Calculations on ordered CoGe0.625Si0.375 (R3, No. 146) (under an applied pressure of 3 GPa) with LAK yield an average volume per atom of 12 Å³/atom.
With SCAN, we obtain for Ga2AlPAs2 (P3m1, No. 156) an orientationally averaged effective hole mass (harmonic average) of 0.166 mₑ.
With PBEsol, we obtain for Al4SiO8 (C2/m) (at 1.5 GPa) an orientationally averaged effective hole mass (harmonic average) of 5.479 mₑ.
Calculations on IrAgCuIn (Pmmm, No. 47) with SevenNet-0 (machine-learned potential) yield a compression modulus of 134 GPa.